Q: What does HSE06 ΔSCF on r2SCAN+rVV10 geometries give for a Si atom (bonded to 3 H and N, and to O and Hf of the surface) of intact adsorbed trisilylamine on clean monoclinic HfO2(001) slab (coverage = 0.95/nm2) (remark: not checked against measurements; the surface is metastable, as it has a lower form; at best metastable, as a reacted form is lower; a bond of the surface opens)?
A: The core-level Si 2p3/2 binding-energy shift (relative to Si bonded to 3 H and N in gaseous SiH3(NSi2H6)) is 0.22 eV.

Task: estimate the HSE06 ΔSCF on r2SCAN+rVV10 geometries result for a Si atom (in C4H13N2O3Si; bonded to H and 2 N, and to O of the surface) of the adsorbed product of the step O-SiH(NMe2)2* + O3 → O-SiH(NMe2)(NMeCH2-OOOH)* (earlier: SiH(NMe2)3 binds at O-H and loses NMe2 as HNMe2) on α-cristobalite SiO2(101) surface with 4.9 single silanol groups per nm² (coverage = 0.61/nm2) (remark: not checked against measurements; the product may have lower forms).
Answer: core-level Si 2p3/2 binding-energy shift (relative to Si bonded to H and 3 N in gaseous SiH(NMe2)3) 1.29 eV

Task: estimate the r2SCAN ΔSCF on r2SCAN+rVV10 geometries result for a Si atom (in Cl2HSi; bonded to H and 2 Cl, and to O of the surface) of reacted SiHCl3 (split into Cl2HSi (on O) and Cl (on Zn)) on hydroxylated wurtzite ZnO(0001), with 5.6 bridging OH per nm² (coverage 0.92 per nm²) (remark: not checked against measurements; the slab has an unscreened polarization field; other products may be lower).
Answer: core-level Si 2p3/2 binding-energy shift (relative to Si bonded to H and 3 Cl in gaseous SiHCl3) -3.76 eV, initial-state part of the Si 2p3/2 shift (relative to Si bonded to H and 3 Cl in gaseous SiHCl3) -2.65 eV and final-state (screening) part of the Si 2p3/2 shift (relative to Si bonded to H and 3 Cl in gaseous SiHCl3) -1.11 eV

Q: What does RPBE ΔSCF on r2SCAN+rVV10 geometries give for a Si atom (in SiH3; bonded to 3 H, and to 3 Ta of the surface; one of 2 alike) of the adsorbed product of the step Si2H6 → SiH3* + SiH3* on bare Ta(110) surface (coverage = 0.81/nm2) (remark: not checked against measurements; the product may have lower forms)?
A: The core-level Si 2p3/2 binding-energy shift (relative to Si bonded to 3 H and Si in gaseous Si2H6, after adding the adsorbate-free surface's work function) is -2.41 eV.

Task: estimate the r2SCAN ΔSCF on r2SCAN+rVV10 geometries result for a Si atom (bonded to 3 H and N; one of 2 alike) of intact adsorbed trisilylamine on clean monoclinic ZrO2(-111) slab (coverage = 0.75/nm2) (remark: not checked against measurements; at best metastable, as a reacted form is lower).
Answer: core-level Si 2p3/2 binding-energy shift (relative to Si bonded to 3 H and N in gaseous SiH3(NSi2H6)) -1.25 eV, initial-state part of the Si 2p3/2 shift (relative to Si bonded to 3 H and N in gaseous SiH3(NSi2H6)) -0.05 eV and final-state (screening) part of the Si 2p3/2 shift (relative to Si bonded to 3 H and N in gaseous SiH3(NSi2H6)) -1.20 eV

Q: What does RPBE ΔSCF on r2SCAN+rVV10 geometries give for a Si atom (bonded to 2 H and 2 N, and to Si and 2 Ti of the surface) of intact adsorbed SiH2(NHtBu)2 on TiSi2(001) (Strukturbericht C54, clean surface) (coverage = 0.64/nm2) (remark: not checked against measurements; the thin slab distorts; the surface is metastable, as it has a lower form; at best metastable, as a reacted form is lower)?
A: The core-level Si 2p3/2 binding-energy shift (relative to Si bonded to 2 H and 2 N in gaseous SiH2(NHtBu)2, after adding the adsorbate-free surface's work function) is -1.26 eV.